Simulation summary

SrHf3N4 (space group P63/mmc, No. 194) by r2SCAN, for the best-conducting or the mean polarisation → first plasmon energy E_p (best-conducting or mean polarisation) 2.41 eV
Zr2Se (space group Pnnm, No. 58) by r2SCAN+rVV10, for the best-conducting or the mean polarisation (remark: above a zero of ε1 at 1.19 eV that is too damped to count) → first plasmon energy E_p (best-conducting or mean polarisation) 19.18 eV
Ni3CuBe2 (space group P4/mmm) by r2SCAN+rVV10, for the best-conducting or the mean polarisation (remark: above a zero of ε1 at 4.52 eV that is too damped to count) → first plasmon energy E_p (best-conducting or mean polarisation) 16.57 eV
Na3Cd5 (space group I-4m2, No. 119) by r2SCAN+rVV10, for the best-conducting or the mean polarisation → first plasmon energy E_p (best-conducting or mean polarisation) 8.22 eV
Ti3P-type Nb3Si by r2SCAN, for the best-conducting or the mean polarisation (remark: above a zero of ε1 at 1.66 eV that is too damped to count) → first plasmon energy E_p (best-conducting or mean polarisation) 20.55 eV
rock salt ScS (space group Fm-3m, No. 225) by r2SCAN, for the best-conducting or the mean polarisation → first plasmon energy E_p (best-conducting or mean polarisation) 2.85 eV
Sr2NiSi (space group P21/m) by r2SCAN, for the best-conducting or the mean polarisation (remark: above a zero of ε1 at 0.20 eV that is too damped to count) → first plasmon energy E_p (best-conducting or mean polarisation) 10.99 eV
Zr4N (space group Cmce, No. 64) by r2SCAN, for the best-conducting or the mean polarisation (remark: above a zero of ε1 at 0.29 eV that is too damped to count) → first plasmon energy E_p (best-conducting or mean polarisation) 16.33 eV
CaPdIn (space group P-62m, No. 189) by r2SCAN+rVV10, for the best-conducting or the mean polarisation → first plasmon energy E_p (best-conducting or mean polarisation) 10.44 eV
PbTaSe2 (space group P-6m2, No. 187) by r2SCAN, for the best-conducting or the mean polarisation (remark: above a zero of ε1 at 1.45 eV that is too damped to count) → first plasmon energy E_p (best-conducting or mean polarisation) 17.94 eV
Mn2CoAl (space group Fm-3m) by r2SCAN, for the best-conducting or the mean polarisation (remark: above a zero of ε1 at 1.28 eV that is too damped to count) → first plasmon energy E_p (best-conducting or mean polarisation) 16.05 eV
Fe4CoAl (space group P4/mmm, No. 123) by r2SCAN, for the best-conducting or the mean polarisation (remark: above a zero of ε1 at 6.15 eV that is too damped to count) → first plasmon energy E_p (best-conducting or mean polarisation) 16.89 eV
LaNbGe3 (space group P63/mmc) by r2SCAN+rVV10, for the best-conducting or the mean polarisation (remark: above a zero of ε1 at 0.61 eV that is too damped to count) → first plasmon energy E_p (best-conducting or mean polarisation) 16.26 eV
TiTa3N4 (space group Pm-3m) by r2SCAN, for the best-conducting or the mean polarisation → first plasmon energy E_p (best-conducting or mean polarisation) 4.00 eV
Zr5C4 (space group R-3m, No. 166) by r2SCAN, for the best-conducting or the mean polarisation (remark: above a zero of ε1 at 0.82 eV that is too damped to count) → first plasmon energy E_p (best-conducting or mean polarisation) 16.05 eV
Bi2Ru2O7 (space group Fd-3m), wavelength: 633, thickness: 10 by PBEsol, for the best-conducting or the mean polarisation → first plasmon energy E_p (best-conducting or mean polarisation) 1.98 eV
fluorite-type CoSi2 (space group Fm-3m), wavelength: 633, thickness: 10 by PBEsol, for the best-conducting or the mean polarisation (remark: above a zero of ε1 at 1.78 eV that is too damped to count) → first plasmon energy E_p (best-conducting or mean polarisation) 20.19 eV
Mg3Ag6Zn (space group P21/m, No. 11) by r2SCAN, for the best-conducting or the mean polarisation → first plasmon energy E_p (best-conducting or mean polarisation) 7.73 eV
La4Cu3Bi8 (space group P-4m2, No. 115) by r2SCAN, for the best-conducting or the mean polarisation (remark: above a zero of ε1 at 1.76 eV that is too damped to count) → first plasmon energy E_p (best-conducting or mean polarisation) 12.78 eV
Hf3InO (space group Cmcm, No. 63) by r2SCAN, for the best-conducting or the mean polarisation (remark: above a zero of ε1 at 1.83 eV that is too damped to count) → first plasmon energy E_p (best-conducting or mean polarisation) 14.32 eV
Mg2Cu3Ge (space group P63/mmc, No. 194) by r2SCAN, for the best-conducting or the mean polarisation (remark: above a zero of ε1 at 1.28 eV that is too damped to count) → first plasmon energy E_p (best-conducting or mean polarisation) 15.12 eV
Li2Sr3Nb4O13 (space group I4/mmm, No. 139) by r2SCAN+rVV10, for the best-conducting or the mean polarisation → first plasmon energy E_p (best-conducting or mean polarisation) 1.79 eV
Hf2Te (space group C2/m, No. 12) by r2SCAN+rVV10, for the best-conducting or the mean polarisation (remark: above a zero of ε1 at 1.48 eV that is too damped to count) → first plasmon energy E_p (best-conducting or mean polarisation) 18.56 eV
Zr2PtSi2 (space group Immm) by r2SCAN, for the best-conducting or the mean polarisation (remark: above a zero of ε1 at 2.20 eV that is too damped to count) → first plasmon energy E_p (best-conducting or mean polarisation) 18.54 eV
tetragonal Ta5Si3 by r2SCAN, for the best-conducting or the mean polarisation (remark: above a zero of ε1 at 0.92 eV that is too damped to count) → first plasmon energy E_p (best-conducting or mean polarisation) 21.18 eV
bilayer ruthenate Ca3Ru2O7 by r2SCAN, for the best-conducting or the mean polarisation → first plasmon energy E_p (best-conducting or mean polarisation) 1.23 eV
Rh7Pt2 (space group C2/m, No. 12) by r2SCAN, for the best-conducting or the mean polarisation → first plasmon energy E_p (best-conducting or mean polarisation) 8.57 eV
Nb4BeC2 (space group Cmcm, No. 63) by r2SCAN, for the best-conducting or the mean polarisation (remark: above a zero of ε1 at 1.06 eV that is too damped to count) → first plasmon energy E_p (best-conducting or mean polarisation) 21.95 eV
Pt5TlP (space group P4/mmm, No. 123) by r2SCAN, for the best-conducting or the mean polarisation (remark: above a zero of ε1 at 0.53 eV that is too damped to count) → first plasmon energy E_p (best-conducting or mean polarisation) 18.65 eV
Chevrel-phase SmMo6S8 by r2SCAN, for the best-conducting or the mean polarisation (remark: above a zero of ε1 at 0.53 eV that is too damped to count) → first plasmon energy E_p (best-conducting or mean polarisation) 20.92 eV
CaFeO3 (space group Pnma) by r2SCAN, for the best-conducting or the mean polarisation (remark: above a zero of ε1 at 1.05 eV that is too damped to count) → first plasmon energy E_p (best-conducting or mean polarisation) 10.66 eV
orthorhombic YPdAl by r2SCAN, for the best-conducting or the mean polarisation (remark: above a zero of ε1 at 2.45 eV that is too damped to count) → first plasmon energy E_p (best-conducting or mean polarisation) 13.96 eV